formula & symmetry & case & theory & result \\
\hline
CaMgC4 & Cm & (010) surface, 7.4 Å film & DFT (PBE) & mean nearest-neighbor separation 1.607 Å; z_max − z_min of the slab's atomic positions 6.178 Å; shortest interatomic distance d_min 1.254 Å \\
PdPt2SeS5 & - & atomically thin sheet & DFT (PBEsol) & mean nearest-neighbor separation 2.384 Å; thickness between the outermost atoms 2.574 Å; length of lattice vector a 6.146 Å; b-axis lattice constant 10.65 Å; mean separation ⟨d⟩ between platinum and its 6 closest neighbors 2.394 Å; mean separation ⟨d⟩ between palladium and its 6 closest neighbors 2.392 Å \\
MoSSe & P-3m1 & sheet, 5 layers & r²SCAN+D3(BJ) & mean nearest-neighbor separation 2.446 Å; thickness between the outermost atoms 28.61 Å; average interlayer spacing 6.350 Å \\
L11 CoPt (10-10) surface & - & slab thickness = 3.9 Å & DFT (PBE) & mean nearest-neighbor separation 2.488 Å; z_max − z_min of the slab's atomic positions 2.559 Å; shortest interatomic distance d_min 2.378 Å \\
BiAsO4 (001) surface & No. 88 & slab thickness = 8.9 Å & DFT (PBE) & mean nearest-neighbor separation 1.853 Å; z_max − z_min of the slab's atomic positions 7.728 Å; shortest interatomic distance d_min 1.715 Å \\
heideite (FeTi2S4) & - & (001) surface, slab thickness = 5.3 Å & DFT (PBE) & mean nearest-neighbor separation 2.385 Å; z_max − z_min of the slab's atomic positions 3.166 Å; shortest interatomic distance d_min 2.346 Å \\
InGaSe2 & No. 31 & atomically thin sheet, N = 2 layers & PBE+D3(BJ) & mean nearest-neighbor separation 2.510 Å; thickness between the outermost atoms 13.32 Å; average interlayer spacing 8.169 Å \\
TiSiC2 (11-20) surface & No. 186 & slab thickness = 4.9 Å & DFT (PBE) & mean nearest-neighbor separation 1.881 Å; z_max − z_min of the slab's atomic positions 3.404 Å; shortest interatomic distance d_min 1.803 Å \\
MgSn3O4 & No. 38 & atomically thin sheet, number of layers: 1 & PBE+D3(BJ) & mean nearest-neighbor separation 2.104 Å; thickness between the outermost atoms 2.387 Å; length of lattice vector a 3.917 Å; b-axis lattice constant 7.552 Å \\
LiRuGa2 (110) surface & No. 225 & slab thickness = 4.3 Å & DFT (PBE) & mean nearest-neighbor separation 2.563 Å; z_max − z_min of the slab's atomic positions 2.827 Å; shortest interatomic distance d_min 2.490 Å \\
FeCoB (110) surface & No. 69 & slab thickness = 7.1 Å & DFT (PBEsol) & mean nearest-neighbor separation 2.023 Å; z_max − z_min of the slab's atomic positions 6.340 Å; shortest interatomic distance d_min 1.934 Å \\
TaNbWC3 (010) surface & No. 44 & slab thickness = 6.7 Å & DFT (PBE) & mean nearest-neighbor separation 2.139 Å; z_max − z_min of the slab's atomic positions 4.684 Å; shortest interatomic distance d_min 2.017 Å \\
B2NP (11-20) surface & No. 160 & slab thickness = 5.8 Å & DFT (PBEsol) & mean nearest-neighbor separation 1.573 Å; z_max − z_min of the slab's atomic positions 5.462 Å; shortest interatomic distance d_min 1.433 Å \\
TiTaC2 (10-10) surface & No. 166 & slab thickness = 5.4 Å & DFT (PBEsol) & mean nearest-neighbor separation 2.013 Å; z_max − z_min of the slab's atomic positions 4.210 Å; shortest interatomic distance d_min 2.001 Å \\
TaNbN2 (11-20) surface & No. 187 & slab thickness = 4.5 Å & DFT (PBE) & mean nearest-neighbor separation 2.033 Å; z_max − z_min of the slab's atomic positions 2.944 Å; shortest interatomic distance d_min 1.993 Å \\
MgCu2TiO4 (010) surface & No. 12 & slab thickness = 6.1 Å & DFT (PBE) & mean nearest-neighbor separation 1.868 Å; z_max − z_min of the slab's atomic positions 4.832 Å; shortest interatomic distance d_min 1.834 Å \\
TaNbN (11-20) surface & No. 156 & slab thickness = 4.7 Å & DFT (PBEsol) & mean nearest-neighbor separation 2.057 Å; z_max − z_min of the slab's atomic positions 2.989 Å; shortest interatomic distance d_min 2.006 Å \\
GaAl4As4Sb & R3m & (11-20) surface, 4.1 Å film & DFT (PBE) & mean nearest-neighbor separation 2.446 Å; z_max − z_min of the slab's atomic positions 3.057 Å; shortest interatomic distance d_min 2.418 Å \\
TiVGe2Si2 & C2 & (100) surface, 8.3 Å film & DFT (PBEsol) & mean nearest-neighbor separation 2.497 Å; z_max − z_min of the slab's atomic positions 6.591 Å; shortest interatomic distance d_min 2.436 Å \\
MgZn3S2Se2 (11-20) surface & No. 156 & slab thickness = 7.8 Å & DFT (PBEsol) & mean nearest-neighbor separation 2.340 Å; z_max − z_min of the slab's atomic positions 6.759 Å; shortest interatomic distance d_min 2.236 Å \\
Au3CuSn4 & C2/m & (100) surface, 16.1 Å film & DFT (PBEsol) & mean nearest-neighbor separation 2.667 Å; z_max − z_min of the slab's atomic positions 15.61 Å; shortest interatomic distance d_min 2.529 Å \\
Si2CGe (11-20) surface & No. 156 & slab thickness = 5.2 Å & DFT (PBEsol) & mean nearest-neighbor separation 2.059 Å; z_max − z_min of the slab's atomic positions 4.698 Å; shortest interatomic distance d_min 1.804 Å \\
CuPt-ordered In2AsSb (11-20) surface & - & slab thickness = 4.4 Å & DFT-LDA & mean nearest-neighbor separation 2.613 Å; z_max − z_min of the slab's atomic positions 3.052 Å; shortest interatomic distance d_min 2.562 Å \\
HfZr2TiN2 & Amm2 & (010) surface, 15.4 Å film & DFT (PBE) & mean nearest-neighbor separation 2.178 Å; z_max − z_min of the slab's atomic positions 14.35 Å; shortest interatomic distance d_min 2.110 Å \\